Calculated properties

otherwise H-covered Ge(110), band of the Si-H stretch of SiH2 bonded to Ge and Si (2 modes per cell) at the reacting site after the step Si2H6(g) → Si2H5* + H* (at two bonded surface atoms (bare Ge and bare Ge)), 1.4 nm² cell; r2SCAN+rVV10 (remark: not checked against measurements; this method's intensities are noisy on Si and Ge, and weak ones by twofold or more; the product may have lower forms); infrared intensity (per cell, field normal to the surface) 8.0 km/mol
hydrogen-terminated Si(001) 2×1 surface, band of the twist of GeH2 bonded to two Si (mixed with the wag of GeH2 bonded to two Si; one mode per cell) at the reacting site before the step H* + H* → H2(g) (with both atoms from the first of two neighbouring top atoms that aren't dimerised (SiH-H and GeH-H); each site atom also has an outer H), 2.4 nm² per periodic cell; DFT-PBEsol (remark: not checked against measurements); infrared intensity (per cell, field normal to the surface) 0.0 km/mol